Simulation summary

According to r²SCAN+rVV10, the etch step (*NH)SiF3 + HCl(g) → *NH2 + SiClF3(g) (HCl breaking the last Si-N back bond) on α-cristobalite SiO2(101) with 4.9 single silanols per nm² (1.63 nm² cell) (remark: this method missed its lab check on barriers; a higher saddle may lie on the way; the reference surface relaxed to a lower form; the saddle covers only a later part of the step; the saddle covers only part of the step) has a ΔE‡_rev (adsorbed products → TS) of 0.08 eV. At the RPBE//r²SCAN+rVV10 level, the reaction BH2* → BH* + H* (decomposition of an adsorbed fragment; the group's H moves to a surface Ge atom that is three or more bonds from its site, and its B atom bonds to a surface Ge atom that is two bonds from its site) at the two atoms of one dimer (Ge-BH2 and Ge-H) on otherwise adsorbate-free Ge(001)-2×1 at −1.5% in-plane strain (2.48 nm² cell) (remark: r2SCAN+rVV10 missed its lab check on barriers; a state with two lone dangling bonds may have a lower, spin-polarized form; the surface rearranged as it relaxed) shows a backward reaction barrier of 1.07 eV.